We ran LDA on Bi substituting for V in MgVO3 in Cmcm (1 in 8) (remark: doubtful: it includes the strain energy of another functional's geometry) and found that its ΔE_sub is 4.04 eV.

When ScPtPd2 in P4/mmm is calculated with r²SCAN, the lattice constant a is 3.984 Å and the unit cell dimension c is 3.959 Å.

When a B_C center (site 5 of 6) in HfTaNbC3 (hafnium tantalum niobium carbide) in P3m1, trigonal (1 in every 24 substituted) is calculated with HSE (remark: doubtful: this method may have relaxed the cell to another structure than the given one), the ΔE_sub is 0.11 eV.

We ran GGA-PBEsol on a Se_Sb center (8-fold site) in BaSnZnSb2 (barium tin zinc antimonide) in Cc, monoclinic (1 in every 12 substituted) and found that its ΔE_sub is -0.63 eV.

When Pt substituting for Zr in ZrGeO4 in I41/a (1 in 4) is calculated with CAM-B3LYP, the calculated largest energy gap near the Fermi level is 6.856 eV and the calculated occupied-unoccupied gap is 6.856 eV.

When In8As7Sb in R3, rhombohedral is calculated with r²SCAN (remark: doubtful: the k-points may have missed a band edge, or a crossing of bands), the calculated occupied-unoccupied gap is 0.021 eV.

When a 2D sheet of Hf3S2SeTe3 is calculated with r2SCAN+D3(BJ), the ionization energy is 4.90 eV.

We ran MACE-MPA-0 (machine-learned potential) on a neutral As_Ga center (site 4 of 4) in Ga4Al3P2As5 in Cm, monoclinic (42-atom supercell, referenced to the pure elements) and found that its E_form is 1.65 eV.

We ran r2SCAN+D3(BJ) on TaPt2Se5Te in Cm, monoclinic and found that its formation energy from the elements is -0.49 eV per atom.

We ran r²SCAN on a neutral Va_S center (site 1 of 3) in Sn3Ge4S3Te4 in Cm, monoclinic (42-atom simulation cell) and found that its calculated largest energy gap near the Fermi level is 0.296 eV and its calculated occupied-unoccupied gap is 0.000 eV.

We ran r²SCAN on the (10-10) surface of La2PdAl6 in P-3m1 (21.0 Å film) and found that its N(E) within ~0.2 eV of E_F is 0.546 states/eV per atom.

We ran MACE-MPA-0 (machine-learned potential) on intermetallic Ti2Pd3Ag in P4/mmm, tetragonal (remark: without LO-TO splitting) and found that its highest phonon wavenumber at q = 0 (without LO–TO splitting) is 225 cm^-1.